First-principles data

Calculations on ordered CuCNSe0.5S0.5 in #6 with PET-MAD-S 1.6 (machine-learned potential) yield a lowest ω_opt(Γ) (< 0 if imaginary) of 52.01 1/cm.

Calculations on LaTiFe2Ge2 in #164 with WC yield a D(E) averaged from about 0.2 eV below to about 0.2 eV above E_F of 0.698 states/eV per atom.

Calculations on Fe8RuNi in #156 with r2SCAN yield a D_calc of 8.229 g cm⁻³, an average nearest-neighbor distance of 2.551 Å, an a of 2.561 Å, a cell parameter along the c axis of 21.54 Å and an average distance from the Ru site to its 12 nearest neighbors of 2.585 Å.

Calculations on SiCl3 in #148 (+2.25% shear strain between [1-100] and [11-20]) with r²SCAN+D3(BJ) yield a calculated min. direct gap of 5.715 eV.

With optB88-vdW, we obtain for Ti2Cu3 in #139 (-1% biaxial strain in the (001) plane) a net magnetic moment μ of 0.18 μ_B/atom.

Calculations on ZrTeSe4 in #12 with rev-vdW-DF2 yield a m_h* (harmonic average over directions) of 0.138 m_0.

Calculations on Fe5BiSe4 in #71 with r2SCAN (remark: not the ground state) yield a net magnetic moment μ of 1.75 μ_B/atom.

With PBEsol, we obtain for MnFePd2 in I4/mmm (on the lattice of TiFePd2) a calculated energy gap of 0.00 eV.

With HSE12s, we obtain for C6H2Br2N2O in #19 a calculated min. direct gap of 2.771 eV.

Calculations on Ca2AgSbS4 in #65 with HSE06 yield a calculated energy gap of 0.90 eV.

Calculations on HfTi2W2N5 in #160 with r2SCAN yield a V/N of 10.1 A^3/atom.

Calculations on LaCoNb2O7Br in #123 with PBEsol yield a D(E) averaged from about 0.4 eV below to about 0.4 eV above E_F of 0.361 states/eV per atom, a spin polarisation in the vicinity of the Fermi level of -67.71 % and a highest spin magnetic moment among all atomic sites of 2.408 μ_B.

With CAM-B3LYP, we obtain for Sr3MoO6 in #12 (at 10 GPa) a calculated energy gap of 6.90 eV.

Calculations on CsKUBr6 in #216 (+0.5% biaxial strain in the (111) plane) with PBEsol yield a V/N of 36.0 A^3/atom.

With HSEsol, we obtain for In3Al4As6Sb in #44 a calculated energy gap of 1.01 eV.

With PET-OMat-S (machine-learned potential), we obtain for V2Pt3 in #63 a compression modulus of 209 GPa.